First-principles data

| Crystal | Space group | Theory | Result |
|---|---|---|---|
| Ba1 H6 Ir1 Li1 | F-43m, No. 216 | at 0 K, r2SCAN | largest clamped electro-optic coefficient 8.26 pm/V; maximum clamped electro-optic figure of merit n³r 62.5 pm/V; maximum clamped electro-optic figure of merit n³r/ε (ε along the field) 3.42 pm/V |
| KLi3TiS4 | P-43m | at 0 K, r2SCAN+rVV10 | largest clamped electro-optic coefficient 1.75 pm/V; clamped Pockels figure of merit n³r maximised over direction 10.2 pm/V; largest clamped electro-optic figure of merit n³r/ε with ε along the field 1.94 pm/V |
| Cs1 H1 O5 Ta2 | I4_1md, No. 109 | at 0 K, r2SCAN | largest clamped electro-optic coefficient 25.44 pm/V; clamped Pockels figure of merit n³r maximised over direction 230.3 pm/V; largest clamped electro-optic figure of merit n³r/ε with ε along the field 6.11 pm/V |
| CsGaO2 | I-42d | at 0 K, r2SCAN | largest clamped electro-optic coefficient 3.33 pm/V; clamped Pockels figure of merit n³r maximised over direction 20.2 pm/V; largest clamped electro-optic figure of merit n³r/ε with ε along the field 1.83 pm/V |
| Cl1 N1 Zn2 | Pna2_1, No. 33 | at 0 K, r2SCAN | largest clamped electro-optic coefficient 11.09 pm/V; largest clamped electro-optic figure of merit n³r/ε with ε along the field 3.18 pm/V; clamped Pockels figure of merit n³r maximised over direction 96.3 pm/V |
| Ca1 O3 Ti1 | R3c, No. 161 | at 0 K, r2SCAN | largest clamped electro-optic coefficient 34.69 pm/V; clamped Pockels figure of merit n³r maximised over direction 383.4 pm/V; largest clamped electro-optic figure of merit n³r/ε with ε along the field 8.89 pm/V |
| F3 Mg3 N1 | Pm-3m, No. 221 | at 0 K, the Pockels tensor | largest clamped electro-optic coefficient 0.00 pm/V; largest clamped electro-optic figure of merit n³r/ε with ε along the field 0.00 pm/V; clamped Pockels figure of merit n³r maximised over direction 0.0 pm/V |
| Ag3 O4 V1 | R3c, No. 161 | at 0 K, r2SCAN | largest clamped electro-optic coefficient 8.03 pm/V; clamped Pockels figure of merit n³r maximised over direction 108.2 pm/V; largest clamped electro-optic figure of merit n³r/ε with ε along the field 6.30 pm/V |
| Na3 S3 Se1 V1 | Cmc2_1, No. 36 | at 0 K, r2SCAN+rVV10 | largest clamped electro-optic coefficient 10.44 pm/V; maximum clamped electro-optic figure of merit n³r 139.2 pm/V; maximum clamped electro-optic figure of merit n³r/ε (ε along the field) 11.68 pm/V |
| K2BaSnSe4 | I-42m | at 0 K, r2SCAN | largest clamped electro-optic coefficient 3.40 pm/V; maximum clamped electro-optic figure of merit n³r 35.5 pm/V; largest clamped electro-optic figure of merit n³r/ε with ε along the field 3.40 pm/V |
| Ca3Zr2TiO9 | Pnma | at 0 K, the Pockels tensor | largest clamped electro-optic coefficient 0.00 pm/V; largest clamped electro-optic figure of merit n³r/ε with ε along the field 0.00 pm/V; clamped Pockels figure of merit n³r maximised over direction 0.0 pm/V |
| Ge1 I4 Li2 | P-3m1, No. 164 | at 0 K, the Pockels tensor | largest clamped electro-optic coefficient 0.00 pm/V; maximum clamped electro-optic figure of merit n³r/ε (ε along the field) 0.00 pm/V; maximum clamped electro-optic figure of merit n³r 0.00 pm/V |